In<sub>4</sub>AlGaAs<sub>2</sub>Sb<sub>4</sub> [C222, orthorhombic] was studied in mBEEF (remark: doubtful: it includes the strain energy of another functional's geometry), where its alloy formation enthalpy from the F222 parent compounds In<sub>2</sub>AlAsSb<sub>2</sub> and In<sub>2</sub>GaAsSb<sub>2</sub> equals -0.108 meV per atom.